Computed values

crystal; symmetry; case; experimental value; theory; remark; calculated band gap [eV]
triclinic C₁₂H₁₂N₂Te₂; No. 2; at a pressure of 6 GPa; -; rVV10; doubtful: the cell isn't fully relaxed; 0.8
Pb2ZrTiO6; P4mm; -; -; DFT (LDA); -; 1.6
tetragonal Mn₂FeGa; No. 123; -; -; PBEsol+DMFT; -; 0.0
YNiAl4Si2; R-3m; -; -; DFT-PBEsol; -; 0.0
AgLiWO4; I-4; -; -; GW (G₀W₀@HSE06); -; 5.0
monoclinic CsTaAs₂O₈; No. 12; (010) biaxial strain, ε∥ = +1%, ε⊥ = 0; -; LC-ωPBE; -; 10.8
orthorhombic MgCdHgSe₃; No. 20; -; -; hybrid DFT (HSE06); -; 1.5
monoclinic Ag₄Al₃GaTe₈; No. 8; uniaxially strained by -4.5% along [001], zero transverse strain; -; hybrid DFT (HSE06); doubtful; 0.4
PbNb2O2F8; P-1; -; -; r2SCAN+rVV10; -; 4.3
orthorhombic PbS; No. 63; at a pressure of 2 GPa; PbS (phase not stated) at ambient pressure: band gap 0.41 eV (direct, bulk); hybrid DFT (HSE06); -; 1.5
orthorhombic Ga₂AsSb; No. 43; I4̄-ordered; GaAs0.5Sb0.5 (alloy, F-43m): band gap 0.81 eV; hybrid DFT (HSE06); -; 1.0
rutile WO₂; No. 136; at a pressure of 4.5 GPa; -; N12-SX; -; 0.0
monoclinic AlBNP; No. 12; at a pressure of 5 GPa; -; revM06; -; 3.5
trigonal MoF₆; No. 162; -; -; HSE06+D3(BJ); -; 5.8
Ag2CoSiTe4; I-42m; +1.6% biaxial strain in the (001) plane; -; vdW-DF-cx; -; 0.0
tetragonal Pb₃CdS₄; No. 123; -; -; B3PW91; -; 1.1
cubic Ru₅Co₃; No. 229; -; -; PBEsol+DMFT; -; 0.0
monoclinic CsCrSb₂S₇; No. 5; ↑↑↓; -; SCAN0; doubtful: the step to a band edge, which was taken from another method's bands, may not hold here; 3.1
triclinic C₂H₈ClNOSi; No. 2; -; -; HSE06+D3(BJ); -; 6.8
tetragonal Ti₄TaC₅; No. 87; at a pressure of 5 GPa; -; hybrid DFT (HSE06); -; 0.0
tetragonal Ga₄Si₂TeSe; No. 82; -; -; DFT-PBEsol; -; 0.6
tetragonal Mn₄Si₇; No. 116; ε_[001] = +0.8%, uniaxial; unstrained Mn4Si7 (P-4c2): band gap 0.6 eV (from intrinsic conduction above 500 C, compositions MnSi1.73 to MnSi1.75); HISS; -; 1.5
monoclinic Si₄H₈N₂S₂; No. 15; -2% equibiaxial strain in (100); -; DD-r2SCANH; -; 5.7
Hf2Pt2Co2ZnGa; P-4m2; at 4.5 GPa; -; PBEsol+DMFT; -; 0.0